Calculated properties

When the gas-phase dissociative ionization e⁻ + Ir(allyl)(CO)2 → Ir(allyl)(CO)⁺ + CO + 2 e⁻ is calculated with B2GP-PLYP-D3(BJ)//ωB97X-D3(BJ) (remark: not checked against measurements), the thermochemical onset at 0 K is 10.27 eV.
When the gas-phase ion-pair formation e⁻ + MoCpCl(CO)3 → MoCp(CO)3⁺ + Cl⁻ + e⁻ is calculated with ωB97M-V//ωB97X-D3(BJ) (remark: not checked against measurements), the thermochemical onset at 0 K is 6.73 eV.
We ran r2SCAN-D4//ωB97X-D3(BJ) on the gas-phase dissociative electron attachment e⁻ + Ir(allyl) → Ir⁻ + allyl (remark: not checked against measurements; includes a large, rough spin-orbit shift) and found that its thermochemical onset at 0 K is 1.48 eV.
When the reaction GeH3Cl(g) + e⁻ → GeH2Cl⁺(g) + H(g) + 2e⁻ is calculated with CCSD(T)//ωB97X-D3(BJ) (remark: not checked against measurements), the thermochemical onset at 0 K is 11.53 eV.
When the gas-phase dissociative ionization e⁻ + SiMe2(SH) → SiMe2 + SH⁺ + 2 e⁻ is calculated with r2SCAN-D4//ωB97X-D3(BJ) (remark: not checked against measurements), the thermochemical onset at 0 K is 13.51 eV.
When dissociative electron attachment to gas-phase OCH2CF3 yielding O⁻ and CF3CH2 (parent molecule: 2,2,2-trifluoroethoxyl radical) is calculated with r2SCAN-D4//ωB97X-D3(BJ) (remark: not checked against measurements), the thermochemical onset at 0 K is 2.42 eV.
We ran B2GP-PLYP-D3(BJ)//ωB97X-D3(BJ) on the gas-phase dissociative ionization e⁻ + dmp → (CH3)2NCH2CH2 + CH2⁺ + 2 e⁻ (parent molecule: 3-dimethylaminopropyl radical) (remark: not checked against measurements) and found that its thermochemical onset at 0 K is 14.39 eV.
We ran CCSD(T)//ωB97X-D3(BJ) on the gas-phase dissociative ionization e⁻ + n-Si4H10 → SiH3SiH2SiH2SiH2⁺ (rearranged) + H + 2 e⁻ (parent molecule: tetrasilane) (remark: not checked against measurements) and found that its thermochemical onset at 0 K is 10.22 eV.
We ran ωB97M-V//ωB97X-D3(BJ) on the gas-phase dissociative ionization e⁻ + AlMeCl → AlCl + CH3⁺ + 2 e⁻ (remark: not checked against measurements) and found that its thermochemical onset at 0 K is 11.06 eV.
When the gas-phase dissociative ionization e⁻ + ZrCl4(NCMe) → ZrCl3(NCMe) + Cl⁺ + 2 e⁻ (NCMe: acetonitrile) is calculated with ωB97M-V//ωB97X-D3(BJ) (remark: not checked against measurements), the thermochemical onset at 0 K is 17.62 eV.
We ran CCSD(T)//ωB97X-D3(BJ) on the reaction SiCl2(OH2)(g) + e⁻ → SiCl(OH2)⁺(g) + Cl(g) + 2e⁻ (remark: not checked against measurements) and found that its thermochemical onset at 0 K is 10.65 eV.
We ran CCSD(T)//ωB97X-D3(BJ) on the gas-phase dissociative electron attachment e⁻ + SiHMe2 → SiHMe + CH3⁻ (remark: not checked against measurements) and found that its thermochemical onset at 0 K is 2.64 eV.
When the process AsH(CF3)(g) + e⁻ → As(CF3)⁺(g, rearranged) + H(g) + 2e⁻ is calculated with CCSD(T)//ωB97X-D3(BJ) (remark: not checked against measurements), the thermochemical onset at 0 K is 11.63 eV.
We ran PBE0-D3(BJ)//ωB97X-D3(BJ) on the gas-phase dissociative ionization e⁻ + Nb(NtBu)Br → NbBr + NtBu⁺ (rearranged) + 2 e⁻ (remark: not checked against measurements) and found that its thermochemical onset at 0 K is 11.19 eV.
When the gas-phase ion-pair formation e⁻ + As(tBu)Cl2 → As(tBu)Cl⁺ + Cl⁻ + e⁻ is calculated with CCSD(T)//ωB97X-D3(BJ) (remark: not checked against measurements), the thermochemical onset at 0 K is 7.70 eV.
When the gas-phase dissociative ionization e⁻ + Nb(NtBu)H2 → Nb(NtBu)H + H⁺ + 2 e⁻ is calculated with r2SCAN-D4//ωB97X-D3(BJ) (remark: not checked against measurements), the thermochemical onset at 0 K is 16.53 eV.
We ran r2SCAN-D4//ωB97X-D3(BJ) on the gas-phase dissociative ionization e⁻ + SnMe2I2 → SnMeI2⁺ + CH3 + 2 e⁻ (remark: not checked against measurements) and found that its thermochemical onset at 0 K is 9.80 eV.
When the gas-phase dissociative electron attachment e⁻ + BMeBr2 → BMeBr⁻ + Br is calculated with B2GP-PLYP-D3(BJ)//ωB97X-D3(BJ) (remark: not checked against measurements), the thermochemical onset at 0 K is 3.65 eV.
When the process IrO2Cl(g) + e⁻ → IrOCl(g) + O⁺(g) + 2e⁻ is calculated with B2GP-PLYP-D3(BJ)//ωB97X-D3(BJ) (remark: not checked against measurements), the thermochemical onset at 0 K is 18.71 eV.
When the gas-phase dissociative ionization e⁻ + AlH2(NMe3) → AlH2⁺ + NMe3 + 2 e⁻ is calculated with PBE0-D3(BJ)//ωB97X-D3(BJ) (remark: not checked against measurements), the thermochemical onset at 0 K is 8.41 eV.
When dissociative attachment of a free electron to an isolated AsH molecule to form As⁻ and H is calculated with CCSD(T)//ωB97X-D3(BJ) (remark: not checked against measurements), the thermochemical onset at 0 K is 1.97 eV.
When the reaction SiCl3(NiPr2)(g) + e⁻ → SiCl2(NiPr2)⁺(g) + Cl(g) + 2e⁻ is calculated with PBE0-D3(BJ)//ωB97X-D3(BJ) (remark: not checked against measurements), the thermochemical onset at 0 K is 11.08 eV.
When the gas-phase dissociative electron attachment e⁻ + iPrOH → (CH3)2COH + H⁻ (parent molecule: isopropanol) is calculated with r2SCAN-D4//ωB97X-D3(BJ) (remark: not checked against measurements), the thermochemical onset at 0 K is 3.01 eV.
When the gas-phase dissociative electron attachment e⁻ + AsEt2 → AsEt⁻ + C2H5 is calculated with B2GP-PLYP-D3(BJ)//ωB97X-D3(BJ) (remark: not checked against measurements), the thermochemical onset at 0 K is 1.63 eV.
When the gas-phase dissociative electron attachment e⁻ + MoCp2(OH) → MoCp2⁻ + OH is calculated with ωB97M-V//ωB97X-D3(BJ) (remark: not checked against measurements), the thermochemical onset at 0 K is 2.68 eV.
We ran PBE0-D3(BJ)//ωB97X-D3(BJ) on the gas-phase dissociative electron attachment e⁻ + ZrMeF2 → ZrMeF⁻ + F (remark: not checked against measurements) and found that its thermochemical onset at 0 K is 6.06 eV.
When the gas-phase dissociative ionization e⁻ + PMe2 → PMe + CH3⁺ + 2 e⁻ is calculated with B2GP-PLYP-D3(BJ)//ωB97X-D3(BJ) (remark: not checked against measurements), the thermochemical onset at 0 K is 12.58 eV.
We ran CCSD(T)//ωB97X-D3(BJ) on the gas-phase dissociative ionization e⁻ + InMe(NMe2) → In(NMe2) + CH3⁺ + 2 e⁻ (remark: not checked against measurements) and found that its thermochemical onset at 0 K is 10.56 eV.
When the gas-phase ion-pair formation e⁻ + AlCpCl2 → AlCpCl⁺ + Cl⁻ + e⁻ is calculated with B2GP-PLYP-D3(BJ)//ωB97X-D3(BJ) (remark: not checked against measurements), the thermochemical onset at 0 K is 7.14 eV.
We ran r2SCAN-D4//ωB97X-D3(BJ) on the reaction CF3SF5(g) + e⁻ → SF5(g) + CF3⁻(g) (parent molecule: trifluoromethylsulfur pentafluoride) (remark: not checked against measurements) and found that its thermochemical onset at 0 K is 0.95 eV.
We ran B2GP-PLYP-D3(BJ)//ωB97X-D3(BJ) on the gas-phase dissociative ionization e⁻ + Rh(iPr-amd)(CO) → Rh(CO) + iPr-amd⁺ (rearranged) + 2 e⁻ (iPr-amd: N,N'-diisopropylacetamidinato) (remark: not checked against measurements) and found that its thermochemical onset at 0 K is 8.90 eV.
When dissociative electron attachment to gas-phase NiS yielding S⁻ and Ni is calculated with r2SCAN-D4//ωB97X-D3(BJ) (remark: not checked against measurements; an electronic state is unsure), the thermochemical onset at 0 K is 1.77 eV.